Calculations on a (111)-oriented tetragonal RuGa3 surface (space group P42/mnm, No. 136) (top layer 2 Ga, then Ru, from the bulk band edges) with HSE06 yield a valence band maximum below the vacuum level of 4.6 eV. Calculations on the (10-12) surface of CdZnSe2 (space group P3m1) (ending in half a plane of Zn over CdSe, from the bulk band edges) with r2SCAN+rVV10 yield an EA of 4.5 eV.